Compound, Space group, System, Method, Remark, Result
"Si(111), with one H on each top Si atom", -, "ordered monolayer of the alkene C14H25F3 (Si-H* + R-CH=CH2 → Si-CH2CH2R*, R = 12,12,12-trifluorododecyl), 3.13 molecules per nm², 2 per cell", rev-vdW-DF2, this kind of calculation missed its lab check, "SAM thickness (uncoated surface's top atom to molecules' top atom, H atoms excluded) 12.7 Å"
clean Si(001)-2×1 with +3.0% in-plane biaxial strain, -, "reaction As (second layer) + Si (top layer) → As (top layer) + Si (second layer) (direct exchange between the top two layers; the two bonded atoms swap places directly, with no adatom or vacancy to help), slab model with a 2.51 nm² lateral cell", transition-state theory on r2SCAN+rVV10, not checked against measurements; a bare dimer is flat rather than buckled in some state; a higher saddle may lie on the way; a structure isn't fully relaxed; its electronic state is in doubt; on this stretched face a flat dimer may be lower, log10[k(400 °C)/s⁻¹] 3.6; log10[k(600 °C)/s⁻¹] 5.8; log10[k(800 °C)/s⁻¹] 7.2; log10[k(1000 °C)/s⁻¹] 8.1
a free-standing (001) film of 6 cation layers cut from polar orthorhombic (Pca21) ZrO2, -, "polar axis c, with 4 H2O taken up on each face and 1 × (H⁺ taken off on the positive face and H⁺ added on the negative face) per 27 Å² cell", r2SCAN+rVV10, not checked against measurements, cation layer 1 effective coordination number (layers numbered from the +P face) 6.7; cation layer 2 effective coordination number (layers numbered from the +P face) 6.8; cation layer 3 effective coordination number (layers numbered from the +P face) 6.8; cation layer 4 effective coordination number (layers numbered from the +P face) 6.8; cation layer 5 effective coordination number (layers numbered from the +P face) 6.7; cation layer 6 effective coordination number (layers numbered from the +P face) 6.8
a regular O atom near the interface of amorphous SiO2 on amorphous InGaZnO4, -, "1.2 Å into the amorphous InGaZnO4 from interface 2, total charge +1, reaction: O-H → H on another O, sought towards the channel's middle", HSE06 + transition-state theory with a kT/h prefactor, one path at one site in one model; not checked against measurements, log10(k_rev/s⁻¹) with zero-point energy correction at 125 °C 10.0; log10(k_rev/s⁻¹) with zero-point energy correction at 400 °C 11.4
a-TiO2 slab with 4.1 surface OH per nm², -, "reaction [C6H6N]* + TiCl4 → Cl* + [C6H6N]TiCl3 at a full inhibitor layer of aniline (bound by aniline + OH* → C6H6N* + H2O; 2.7 per nm²), 1.46 nm² of surface per supercell", rev-vdW-DF2//r2SCAN+rVV10, "not checked against measurements; a lower path may exist; from a constrained structure, not a true saddle; one patch of a glass that a learned potential made; the products lie above the transition state; the top may be a constrained point on the way into the layer", "transition-state level, with the zero of energy at the separated reactants -0.50 eV"
4H-SiC, P63mc, "interstitial N next to interstitial N, 4H polytype, charge 0, C1 symmetry, local vibrational mode: the 4th highest of 5 found about its light atoms", DFT-r2SCAN, may lie within the host's longitudinal optical band, "fractional contribution to the mode kinetic energy from a C neighbour 1.43 Å away from the N of the defect 0.24; normalised kinetic energy distribution (KED) weight of the C atom contributing more to the mode out of 2 nearby 0.12; fractional contribution to the mode's kinetic energy from the defect nitrogen atom whose nearest carbon neighbour is further away 0.10; modal KE fraction (nearby C, lower value of 2) 0.09; fractional contribution to the mode kinetic energy from a Si neighbour 1.66 Å away from the N of the defect 0.07; fraction of the mode's kinetic energy on the defect N atom that is closer to its nearest C 0.05"
the reaction AlH3(N(CH3)3)* → AlH2(N(CH3)3)* + H* on Al/Sc-terminated Al3Sc(111) precovered with 16.4 Al per nm², -, 1.16 nm² cell, harmonic transition-state theory on RPBE//rev-vdW-DF2, "the surface itself rearranges; the barrier may be too high, as the path starts above the reactants' lowest state; may be too fast, as any rise to the separated fragments isn't counted", log10(kf/s⁻¹) at 200 °C 6.9; log10(kf/s⁻¹) at 300 °C 7.9; log10(kf/s⁻¹) at 400 °C 8.6
second intermediate in the aqueous cleavage of the Si-O bond of Si(OH)2F-OSiH3 (a cluster model of SiO2) by H3PO4 with H3O⁺, -, "3 further explicit waters, etchant at 1 mol/L, its parts already together, associative path; at this point: adduct", ωB97M-V/SMD//B3LYP-D4, -, Si-O Wiberg bond order (bond to the leaving group) 0.52; partial charge on the central Si from IAO population analysis 1.94 e; partial charge on the leaving oxygen from intrinsic atomic orbital analysis -0.85 e